With r²SCAN + one-dimensional multiphonon theory with HSE06 coupling, we obtain for interstitial Mo in zinc-blende GaAs [F-43m] (net spin 1 μB at charge +1 and 0 μB at charge 0) (remark: from an extrapolated curve; other routes probably dominate; such values missed their lab check badly, and real capture can be far faster) a σp(T = 300 K) for direct multiphonon capture of a hole at a defect of charge 0 of 2.2e-21 cm².

With DFT-r2SCAN, we obtain for a Fe substitutional on Y in bixbyite yttrium oxide (Y site with O coordination number 6 and average bond distance 2.28 Å, supercell moment 4 μB for charge +1, 5 μB for charge 0) (remark: the host also self-traps holes; from an extrapolated curve; such barriers missed their lab check, and real ones can be far lower) a classical activation energy for hole capture at charge 0, from the CC diagram of 0.01 eV and a ΔEb for h⁺ capture (Marcus), initial charge state 0 of 0.03 eV.

With r²SCAN on HSE06 geometries, we obtain for Au on Si's site next to Bi on Si's site in diamond cubic Si [Fd-3m] (charge -1, spin 1/2, about C1 symmetry, nucleus: Si with 3 Si at 2.32 to 2.36 Å and 1 Au at 2.38 Å, with the most spin) (remark: the isotropic part lacks core polarization) a ²⁹Si a_iso of -106 MHz and a silicon-29 dipolar hyperfine coupling constant (A∥ − A_iso)/2 of -23.5 MHz.

Calculations on Ba on Hf's site next to C on O's site in monoclinic HfO2 [P21/c] (charge +1, spin 1/2, on the O site with 3 Hf at a mean 2.08 Å, about C1 symmetry, nucleus: Hf with 7 O at 2.01 to 2.25 Å, 3.15 Å from the atom with the most spin) with DFT-HSE06 (remark: this charge is never the stable one; the isotropic part lacks core polarization) yield a Hf-177 isotropic HFCC of 33.3 MHz and a ¹⁷⁷Hf anisotropic hyperfine parameter b (A∥ = a + 2b) of 2.17 MHz.

Calculations on a bilayer of GaSe-type GaInS2 (S-Ga-In-S from the bottom) on SnSe2 in AbC AccA stacking (stacking written from the bottom layer up, anion sites capitalized, lattice mismatch fully accommodated by strain) with optB86b-vdW (remark: not checked against measurements) yield an electrostatic potential difference (vacuum above minus vacuum below) of -263.7 mV, an ω_shear (rigid layers) of 13.8 cm⁻¹ and an ω_LBM (rigid layers) of 27.5 cm⁻¹.

With harmonic transition-state theory on rev-vdW-DF2, we obtain for the reaction cyclo[CCCH2CH2CHCHCH2CH2]* + O* → cyclo[CCCH2CH2CCHCH2CH2]* + OH* on Ir(100) (remark: this method missed its lab check on barriers) a log10 of the site-normalized forward rate constant in s⁻¹ at unit coverages, 200 °C of 2.4, a log10 of the site-normalized forward rate constant in s⁻¹ at unit coverages, 300 °C of 4.2, a log10 of the site-normalized forward rate constant in s⁻¹ at unit coverages, 400 °C of 5.5 and a 300 °C reverse rate constant per site at unit coverages, log10(k/s⁻¹) of 0.4.

With ωB97M-V/SMD//B3LYP-D4, we obtain for the reaction in which H3PO4 cleaves the Ge–N bond of GeF3-NH2, a model fragment of an oxidised germanium nitride surface, in an aqueous medium (3 additional explicit water molecules, 1 M etchant, associative mechanism) (remark: this method missed its lab check; the change with temperature is unreliable) an activation free energy at 80 °C (largest rise from the reactants or any earlier minimum) of 91.2 kJ/mol, a log10 of the pseudo-first-order Eyring rate constant per bond in s⁻¹ at 80 °C and 1 mol/L etchant of -0.6, an activation free energy at 160 °C (largest rise from the reactants or any earlier minimum) of 91.9 kJ/mol and a log10 of the pseudo-first-order Eyring rate constant per bond in s⁻¹ at 160 °C and 1 mol/L etchant of 1.9.

Calculations on a Ca substitutional on Al next to an Al vacancy in corundum (alumina) (charge -3, spin 1/2, about C1 symmetry, nucleus: O with 3 Al at 1.79 to 1.91 Å, 2.2 Å from the atom with the most spin) with r²SCAN on HSE06 geometries (remark: in a test radical the isotropic part was over 25% off the all-electron value) yield an isotropic ¹⁷O HFCC of -70.1 MHz and an anisotropic part b of the ¹⁷O hyperfine interaction (A∥ = a_iso + 2b) of -41.4 MHz.

Calculations on an O atom (neighbours Ga at 1.86 Å (which has 4 O), Ga at 1.87 Å (4 O), Ga at 1.92 Å (4 O); 2.36 Å from the defect) at an O vacancy (charge 0; the missing O was bonded to 3 Ga; nearest metals Ga at 1.6 Å, Ga at 1.8 Å, Ga at 2.1 Å, Ga at 3.1 Å and Ga at 3.3 Å) in Ga2O3 (amorphous) with LAK with a full core hole on r²SCAN geometries (remark: such values missed their lab check; a learned potential made the glass) yield a defect-induced shift of the same atom's O K-edge onset of -0.29 eV and an O K-edge XANES centroid shift (same atom, with defect minus without) of -0.09 eV.

With harmonic transition-state theory on RPBE//rev-vdW-DF2, we obtain for SiH2Cl2* → SiH2Cl* + Cl* on the Si-terminated NbSi2(10-12) surface with 7.8 CH3O/nm² preadsorbed (A = 1.53 nm²) (remark: the surface itself rearranges; an adsorbed state may be short-lived; it may split as it lands; the layer rearranges into a higher form than its reference, and a lower one may exist; only an estimate, as no saddle converged; further bonds break past the saddle; the reactant is unbound in this method, so this means little) a log10 of the rate constant of the forward reaction in s⁻¹ at 200 °C of -18.4, a log10 of the rate constant of the forward reaction in s⁻¹ at 300 °C of -13.4 and a log10 of the rate constant of the forward reaction in s⁻¹ at 400 °C of -9.8.

With DFT-PBEsol, we obtain for the band of the antisymmetric C-H stretch of CH3 bonded to three Ru (2 modes per cell) at the reacting site after the step OMe* → O* + CH3* (earlier: OMe is adsorbed alone) on bare Ru(0001) (1.0 nm² cell) (remark: not checked against measurements; the product may have lower forms) an out-of-plane IR intensity per cell of 0.0 km/mol.

Calculations on a gain peak (mostly the umbrella of CH3 bonded to C) in the infrared difference spectrum (after less before, reacting groups only, field normal to the surface, 20 cm-1 line width) of the step N-H* + Si(nPr)(OMe)3 → N-Si(nPr)(OMe)2* + MeOH on (0001) surface of β-Si3N4 bearing 6.0 NH2 and 6.0 NH per square nanometer (simulation cell of 1.5 nm²) with r²SCAN+rVV10 (remark: not checked against measurements; the product may have lower forms) yield an increase in infrared intensity per cell (equivalent single line of the same height) of 1.4 km/mol.